## gaseous WH2F4, name: tetrafluorodihydridotungsten
binary-encounter-Bethe (BEB) theory on G0W0 levels//ωB97X-D3(BJ) results
remark: not checked against measurements
maximum total electron ionization cross section σ_max: 9.73 Å²
E(σ_max) for electron-impact ionization: 107 eV

## gaseous RhCp(CO)(PF3), name: carbonyl(cyclopentadienyl)(trifluorophosphine)rhodium
binary-encounter-Bethe (BEB) theory on G0W0 levels//ωB97X-D3(BJ) results
remark: not checked against measurements
maximum total electron ionization cross section σ_max: 26.8 Å²
E(σ_max) for electron-impact ionization: 84 eV

## gaseous SnClI2, name: chlorodiiodotin
binary-encounter-Bethe (BEB) theory on G0W0 levels//ωB97X-D3(BJ) results
remark: this method missed its lab check
maximum total electron ionization cross section σ_max: 18.6 Å²

## gaseous n-C4H10, name: butane
binary-encounter-Bethe (BEB) theory on G0W0 levels//ωB97X-D3(BJ) results
remark: this method missed its lab check
maximum total electron ionization cross section σ_max: 12.1 Å²